Calculated properties

At the r2SCAN + one-dimensional multiphonon theory with HSE06 coupling level, Ge on Si's site next to interstitial H in 4H-SiC (P63mc) (on the quasi-cubic site of Si, net spin 0 μB at charge +1 and 1 μB at charge 0, in a metastable form at charge +1) (remark: a lower electronic state was found; one charge is never the lowest (negative U); one vibration describes it poorly; such values missed their lab check badly, and real capture can be far faster) shows a hole capture cross section by direct multiphonon emission at 300 K for the defect in charge state 0 of 1e-16 cm².
At the DD-r2SCAN + one-dimensional multiphonon theory with HSE06 coupling level, a nitrogen vacancy defect in cubic BN (F-43m, no. 216) (net spin 1 μB at charge 0 and 0 μB at charge -1) (remark: a lower electronic state was found; other routes probably dominate; such values missed their lab check badly, and real capture can be far faster) shows a direct non-radiative multiphonon capture cross-section for electrons at 300 K, defect initially in charge state 0 of 2.2e-17 cm².
According to r2SCAN + one-dimensional multiphonon theory with HSE06 coupling, a defect pair of substitutional aluminum and chromium at an interstitial site in diamond cubic Si (Fd-3m, no. 227) (net spin 4 μB at charge +1 and 5 μB at charge 0) (remark: from an extrapolated curve; such values missed their lab check badly, and real capture can be far faster) has a hole capture cross section by direct multiphonon emission at 300 K for the defect in charge state 0 of 1.8e-15 cm².
According to HISS + one-dimensional multiphonon theory with HSE06 coupling, a defect pair of nitrogen at the oxygen position and a gallium vacancy defect in monoclinic Ga$_2$O$_3$ (on the Ga site with 4 O neighbours at a mean 1.84 Å and the O site with 3 Ga neighbours at a mean 1.87 Å, net spin 0 μB at charge +2 and 1 μB at charge +1) (remark: one charge is never the lowest (negative U); the same atoms are lower as another defect; it has rearranged away from the named sites; the host also self-traps holes; the repulsion is overstated; depends on where the coupling is taken; such values missed their lab check badly, and real capture can be far faster) has a hole capture cross section by direct multiphonon emission at 300 K for the defect in charge state +1 of 1.2e-23 cm².